Simulation summary

Q: What does r²SCAN+D3(BJ) give for CuAlSe2 (R3m, no. 160) (remark: without LO-TO splitting)?
A: The highest phonon wavenumber at q = 0 (without LO–TO splitting) is 438 cm⁻¹.